At the r²SCAN level, Si on Ga's site next to interstitial O in InGaZnO4 (P2/m) (with its cations ordered, in its lowest form at each charge) (remark: not checked against measurements) shows a lowest principal value of the elastic dipole (positive if it expands the crystal) (charge +1, Fermi level at the valence band top) of -1.0 eV, a middle principal value of the elastic dipole (positive if it expands the crystal) (charge +1, Fermi level at the valence band top) of 3.4 eV and a highest principal value of the elastic dipole (positive if it expands the crystal) (charge +1, Fermi level at the valence band top) of 13.6 eV.
According to HSE06-D3(BJ)//r²SCAN+rVV10, the reaction H(g) + Br* → HBr(g) (abstraction by a radical) at a surface Si atom on Br-passivated Si(111) (surface supercell of 1.15 nm²) (remark: not checked against measurements) has an adsorption energy before reaction (negative if bound) of -0.32 eV, a reaction energy (from the separated reactants to the separated products) of -0.32 eV, a reaction energy (from the separated reactants to the adsorbed products, before desorption) of -0.69 eV and a desorption energy of the gaseous product of 0.37 eV.